Simulation summary

## HfPtSe$_{3}$Te (No. 156), -1% (0001) biaxial strain
optB88-vdW results
energy difference ΔE with respect to the unstrained lattice: 2.285 meV per atom
average in-plane stress (tensile positive): -1.362 GPa

## Hf3WC4 (R-3m)
SevenNet-0 (machine-learned potential) results
bulk modulus B$_{0}$: 273 GPa

## Mo$_{3}$InSe$_{3}$ (No. 176), uniaxial strain ε = -1.5% along [11-20]
PET-OMat-S (machine-learned potential) results
energy difference ΔE with respect to the unstrained lattice: 0.314 meV per atom
uniaxial stress (tension positive): -0.334 GPa

## GeSiC$_{2}$ (No. 160)
r2SCAN+rVV10 results
unit-cell edge length a: 3.150 Å
cell parameter along the c axis: 20.99 Å
D$_{calc}$: 3.445 g/cm^3
mean nearest-neighbor separation: 1.819 Å